Calculated properties

DFT (PBEsol) run on ordered Hf0.75Ti0.25Ir (Imm2, no. 44), ε_biax = -0.5% in the (100) plane (remark: without LO-TO splitting) finished: maximum zone-center phonon frequency (no LO-TO splitting) = 239 cm^-1
PET-MAD-S 1.6 (machine-learned potential) run on CuAg2Al (I4/mmm) (remark: without LO-TO splitting) finished: maximum zone-center phonon frequency (no LO-TO splitting) = 249 cm^-1
rVV10 run on TaO2At (Cmcm, no. 63) (remark: without LO-TO splitting) finished: maximum zone-center phonon frequency (no LO-TO splitting) = 729 cm^-1
DFT (PBEsol) run on CsGaSe2 (C2/c, no. 15), at 1 GPa (remark: without LO-TO splitting) finished: maximum zone-center phonon frequency (no LO-TO splitting) = 287 cm^-1
r2SCAN meta-GGA run on RbTlIn2Cl4 (P2/m, no. 10) (remark: without LO-TO splitting) finished: maximum zone-center phonon frequency (no LO-TO splitting) = 148 cm^-1
r2SCAN meta-GGA run on GaAl2N3 (P4/nmm, no. 129), at 20 GPa (remark: without LO-TO splitting) finished: maximum zone-center phonon frequency (no LO-TO splitting) = 889 cm^-1
rVV10 run on Pt3Te5Se (R3) (remark: without LO-TO splitting) finished: maximum zone-center phonon frequency (no LO-TO splitting) = 162 cm^-1
DFT (PBEsol) run on SrLaAuSTe2 (Cmcm, no. 63) (remark: without LO-TO splitting) finished: maximum zone-center phonon frequency (no LO-TO splitting) = 240 cm^-1
PET-OMat-S (machine-learned potential) run on NbIrSi2 (Pmc21) (remark: without LO-TO splitting) finished: maximum zone-center phonon frequency (no LO-TO splitting) = 468 cm^-1
r2SCAN meta-GGA run on AgSiP (R3m, no. 160) (remark: without LO-TO splitting) finished: maximum zone-center phonon frequency (no LO-TO splitting) = 528 cm^-1
MACE-MPA-0 (machine-learned potential) run on Zr3V2NbN6 (P3m1, no. 156) (remark: without LO-TO splitting) finished: maximum zone-center phonon frequency (no LO-TO splitting) = 479 cm^-1
r2SCAN meta-GGA run on LaBiO4 (I41/a), on the lattice of LaSbO4 (remark: without LO-TO splitting) finished: maximum zone-center phonon frequency (no LO-TO splitting) = 652 cm^-1
PET-OMat-S (machine-learned potential) run on AuAg4 (I4/m, no. 87), at 2.5 GPa (remark: without LO-TO splitting) finished: maximum zone-center phonon frequency (no LO-TO splitting) = 149 cm^-1
DFT (PBEsol) run on HfNbSnC (P-3m1, no. 164) (remark: without LO-TO splitting) finished: maximum zone-center phonon frequency (no LO-TO splitting) = 633 cm^-1
SevenNet-0 (machine-learned potential) run on AgNaSn2F6 (R3, no. 146) (remark: without LO-TO splitting) finished: maximum zone-center phonon frequency (no LO-TO splitting) = 380 cm^-1
LDA+SOC run on lead tetrachloride (C2/c, no. 15) (remark: without LO-TO splitting) finished: maximum zone-center phonon frequency (no LO-TO splitting) = 331 cm^-1
SevenNet-l3i5 (machine-learned potential) run on In2Al2As3Sb (Cm, no. 8) (remark: without LO-TO splitting) finished: maximum zone-center phonon frequency (no LO-TO splitting) = 323 cm^-1
rigid-ion Morse (force field) run on Ba2SrO3 (Immm, no. 71) (remark: without LO-TO splitting) finished: maximum zone-center phonon frequency (no LO-TO splitting) = 372 cm^-1
MACE-MPA-0+D3(BJ) (machine-learned potential) run on Sr3ZnN2O (P4/mmm) (remark: without LO-TO splitting) finished: maximum zone-center phonon frequency (no LO-TO splitting) = 657 cm^-1
SevenNet-0 (machine-learned potential) run on Ir2ZnSi (P4/mmm, no. 123) (remark: without LO-TO splitting) finished: maximum zone-center phonon frequency (no LO-TO splitting) = 386 cm^-1
DFT (PBEsol) run on Hf6ZnAg5 (Cmm2) (remark: without LO-TO splitting) finished: maximum zone-center phonon frequency (no LO-TO splitting) = 170 cm^-1
DFT (PBEsol) run on Ca2SiGeO6 (Fm-3m, no. 225), constrained to the Sr2SiGeO6 lattice (remark: without LO-TO splitting) finished: maximum zone-center phonon frequency (no LO-TO splitting) = 817 cm^-1
PBEsol+SOC run on FrCsAgTlCl6 (F-43m, no. 216) (remark: without LO-TO splitting) finished: maximum zone-center phonon frequency (no LO-TO splitting) = 222 cm^-1
DFT (PBEsol) run on Y3PS2 (P-3m1) (remark: without LO-TO splitting) finished: maximum zone-center phonon frequency (no LO-TO splitting) = 318 cm^-1
HSE06+D3 run on ordered GaTe0.5S0.5 (P63mc, no. 186) (remark: without LO-TO splitting) finished: maximum zone-center phonon frequency (no LO-TO splitting) = 317 cm^-1
r2SCAN meta-GGA run on SrCaS2 (R-3m) (remark: without LO-TO splitting) finished: maximum zone-center phonon frequency (no LO-TO splitting) = 260 cm^-1
HSE06+D3(BJ) run on InGaS2Se (Cmc21, no. 36), uniaxial strain ε = -1.5% along [010] (remark: without LO-TO splitting) finished: maximum zone-center phonon frequency (no LO-TO splitting) = 401 cm^-1
r2SCAN meta-GGA run on Cd4Hg3S6Se (R3m), at 2 GPa (remark: without LO-TO splitting) finished: maximum zone-center phonon frequency (no LO-TO splitting) = 304 cm^-1
PET-OMAD-S (machine-learned potential) run on Pb2Hg2S3Se (R-3m) (remark: without LO-TO splitting) finished: maximum zone-center phonon frequency (no LO-TO splitting) = 217 cm^-1
r2SCAN meta-GGA run on BaCdSe2O6 (R-3, no. 148), constrained to the BaSrSe2O6 lattice (remark: without LO-TO splitting) finished: maximum zone-center phonon frequency (no LO-TO splitting) = 769 cm^-1
SevenNet-l3i5 (machine-learned potential) run on Ir2Ni (Immm) (remark: without LO-TO splitting) finished: maximum zone-center phonon frequency (no LO-TO splitting) = 240 cm^-1
DFT (PBEsol) run on Mn5Al (P4/mmm, no. 123) (remark: without LO-TO splitting) finished: maximum zone-center phonon frequency (no LO-TO splitting) = 369 cm^-1